Ru(CO)4 adsorbed on Al-terminated RuAl(100) was studied in rev-vdW-DF2 (remark: this method missed its lab check), where its adsorption energy, with more negative values meaning stronger binding equals -3.08 eV and its formation energy relative to Ru(s), CH4(g), H2O(g) and H2(g) equals 5.95 eV.
Within HSE06 on r²SCAN geometries, an O atom (bonded to 2 In and 1 Zn; to 3 In and 1 Zn without the defect; 2.69 Å from the defect) at an O vacancy (charge +2; the missing O was bonded to 1 In, 1 Ga and 2 Zn; nearest metals Ga at 1.9 Å, In at 2.4 Å, Zn at 2.4 Å, Zn at 2.9 Å and Zn at 3.0 Å) in amorphous InGaZnO_x (In/Ga/Zn molar ratio 3/1/2) (remark: such values missed their lab check; a learned potential made the glass; includes a lasting rearrangement of the glass) is found to have a ¹⁷O quadrupolar coupling constant C_Q of -4.32 MHz.
A surface W atom (bonded to 10 W, and to N of the adsorbate; 0.1 Å above the adsorbate-free surface's top heavy atom; one of 2 alike) beside the adsorbed product of the step SiMe3(NMe2) → SiMe3* + NMe2* on clean (110) surface of tungsten (surface concentration Γ = 0.88 nm⁻²) was studied in r²SCAN on r²SCAN+rVV10 geometries (remark: the product may have lower forms), where its ground-state QTAIM charge of W equals 0.27 e and its final-state Bader charge of W, including the core-hole charge equals -0.30 e.
The N_O-F_O complex in α-Al2O3 (most stable configuration of each charge state) was studied in DFT-r2SCAN (remark: the supercell may bias an open shell's anisotropy; not checked against measurements), where its dE_f/dε_∥ ((001) biaxial strain, tension positive, charge state +1, E_F = E_VBM) equals -20 meV/%, its rate of change of the formation energy with uniaxial-stress tensile strain along [100], q = +1, Fermi energy at the valence band edge, lowest value over orientations equals -52 meV/% and its strain coefficient of the formation energy (tension positive) for uniaxial loading along [100] with free lateral relaxation, most positive over orientations, charge +1, Fermi level at E_V equals 19 meV/%.
Within DD-RSH-CAM, B_S in greenockite (CdS) is found to have a shortest B–S bond length, q = +3 of 1.84 Å, a B displacement from the ideal lattice site, charge state +3 of 2.73 Å, a shortest B–S bond length, q = +1 of 1.83 Å, a B displacement from the ideal lattice site, charge state +1 of 2.94 Å, a shortest B–Cd bond length, q = -1 of 2.27 Å and a B displacement from the ideal lattice site, charge state -1 of 0.06 Å.
vacant O site near the boundary between non-crystalline HfO2 and non-crystalline InGaZnO4 (0.0 Å into the amorphous HfO2 from interface 1, total charge +2, reaction: H in the O vacancy + H on a nearby anion → the vacancy + H2) was studied in DFT-r2SCAN (remark: one path at one site in one model; may include a change elsewhere in the stack; not checked against measurements), where its barrier for the forward reaction equals 1.17 eV.
La_B in cubic BN (zero net charge) was studied in DFT-PBEsol (remark: from a small supercell, whose images affect the defect strongly), where its La–N distance to the 4 nearest N neighbors equals 2.03 Å and its radial force constant k_r between La and each of its 4 nearest N neighbours equals 23.0 eV/Å².
Within RPBE//rev-vdW-DF2, the reaction Ru(CH2CHCH2)2(cod)(g) + 9 H2(g) → Ru(s) + 4 C2H4(g) + 6 CH4(g) (cod: 1,5-cyclooctadiene) (remark: this method missed its lab check, putting depositions too far uphill) is found to have an E_elec(products) − E_elec(reactants) of -7.42 eV, a Gibbs free energy of reaction at 200 °C and 1 bar partial pressure of each gas of -7.80 eV, a Gibbs free energy of reaction at 300 °C and 1 bar partial pressure of each gas of -8.10 eV and a Gibbs free energy of reaction at 400 °C and 1 bar partial pressure of each gas of -8.36 eV.